Simulation summary

formula & space group & functional & result \\
\hline
AgTlTeO₃ & No. 45 & r2SCAN+rVV10 & mean electron effective mass 0.67 electron masses \\
Zn₃Pt₁₂W & No. 123 & DFT (r2SCAN) & reflectance (450 nm) 61 %; reflectance (550 nm) 64 %; reflectance (633 nm) 67 %; reflectance (650 nm) 68 % \\
KSn4(PO4)3 & R3c & DFT (r2SCAN) & hole mass (in the ab plane) 4.8 m_e; hole mass (along c) 11 m_e \\
PbRb₂GeO₄ & No. 59 & DFT (r2SCAN) & mean electron effective mass 1.10 electron masses \\